First-principles data

Task: estimate the HSE06 result for the point defect Si_{Ge} in Sr2Zn2GeSn (P-6m2, hexagonal) (1 of 4 replaced) (remark: doubtful: it includes the strain energy of another functional's geometry).
Answer: substitution energy 0.41 eV